Calculated properties

Within HSE06, ClHK2S (P21/m, No. 11) (same cell size and shape as K2HSBr) is found to have a computed Eg^dir of 4.487 eV.